First-principles data

Within r2SCAN on HSE06 geometries, a Hg-for-Ge substitution in rutile germanium oxide (space group P42/mnm) (charge 0, spin 1, about D2h symmetry, nucleus: Hg with 6 O at 2.06 to 2.08 Å, part of the defect and with the most spin) (remark: the isotropic part lacks core polarization) is found to have a ¹⁹⁹Hg isotropic hyperfine parameter a of -940 MHz and an anisotropic ¹⁹⁹Hg hyperfine constant b (A∥ = a + 2b) of -19.5 MHz.